First-principles data

B/Ta(110) penetration TS, 1.6 B atoms/nm², between its most stable site on the surface and that up to 2.15 Å deep / rev-vdW-DF2 / frozen-host vibration frequency of the boron atom for the softer of its two modes transverse to the path 591 cm-1 / vibrational wavenumber of B in the frozen host (upper of two modes normal to the path) 648 cm-1
B at a subsurface interstitial site of Rh(111), 1.8 B atoms/nm², most stable site up to 2.15 Å deep / rev-vdW-DF2 / ν_min(B) (lowest of 3 modes, fixed host) 561 cm-1 / B vibrational frequency (second highest of three modes, frozen lattice) 561 cm-1 / highest of the three B normal-mode frequencies in a rigid host 604 cm-1
the transition state for diffusion of B into the Si-terminated C54-TiSi2(111) surface, axes a < b < c, 1.5 B atoms/nm², between its most stable site up to 2.15 Å deep and that 2.15 to 4.3 Å deep / rev-vdW-DF2 (remark: the clean surface is partly reconstructed) / frozen-host vibration frequency of the boron atom for the softer of its two modes transverse to the path 366 cm-1 / vibrational wavenumber of B in the frozen host (upper of two modes normal to the path) 779 cm-1
subsurface interstitial B under the Si-terminated CoSi2(111) surface, 2.0 B atoms/nm², most stable site 2.58 to 5.16 Å deep / rev-vdW-DF2 / ν_min(B) (lowest of 3 modes, fixed host) 417 cm-1 / B vibrational frequency (second highest of three modes, frozen lattice) 429 cm-1 / highest of the three B normal-mode frequencies in a rigid host 699 cm-1
boron atom adsorbed on the Al/Ni termination of NiAl(110), 1.4 B atoms/nm², most stable site / rev-vdW-DF2 / ν_min(B) (lowest of 3 modes, fixed host) 354 cm-1 / B vibrational frequency (second highest of three modes, frozen lattice) 556 cm-1 / highest of the three B normal-mode frequencies in a rigid host 719 cm-1
transition state for B diffusion into Co/Si-terminated CoSi(100), 1.3 B atoms/nm², between its most stable site up to 2.15 Å deep and that 2.15 to 4.3 Å deep / rev-vdW-DF2 (remark: the saddle leads to a state with a displaced host atom) / frozen-host vibration frequency of the boron atom for the softer of its two modes transverse to the path 577 cm-1 / vibrational wavenumber of B in the frozen host (upper of two modes normal to the path) 669 cm-1
added boron atom in amorphous Ta₂N, in one cell, at the highest saddle of the easiest endless path, with nearby atoms N 1.55, Ta 2.19, Ta 2.20, Ta 2.31, Ta 2.33, Ta 2.34, Ta 2.77 Å away / r2SCAN meta-GGA (remark: a learned potential made the glass; no mode is imaginary here, as the unstable one also moves the host) / boron vibrational wavenumber in the fixed host (lowest of three modes) 452 cm-1 / second-highest of the three vibrational frequencies of B in the frozen host 582 cm-1 / highest of the three normal-mode frequencies of boron in a rigid host 786 cm-1
B/Cu(111) penetration TS, 2.0 B atoms/nm², between its most stable site on the surface and that up to 2.15 Å deep / rev-vdW-DF2 / frozen-host vibration frequency of the boron atom for the softer of its two modes transverse to the path 308 cm-1 / vibrational wavenumber of B in the frozen host (upper of two modes normal to the path) 734 cm-1
adsorbed B atom on TaSi₂(10-12) with Si termination, 1.0 B atoms/nm², most stable site / rev-vdW-DF2 / ν_min(B) (lowest of 3 modes, fixed host) 364 cm-1 / B vibrational frequency (second highest of three modes, frozen lattice) 556 cm-1 / highest of the three B normal-mode frequencies in a rigid host 637 cm-1
interstitial B atom beneath the Al₃Ta(110) surface with Al termination, 1.4 B atoms/nm², most stable site 2.15 to 5 Å deep / rev-vdW-DF2 / ν_min(B) (lowest of 3 modes, fixed host) 540 cm-1 / B vibrational frequency (second highest of three modes, frozen lattice) 755 cm-1 / highest of the three B normal-mode frequencies in a rigid host 787 cm-1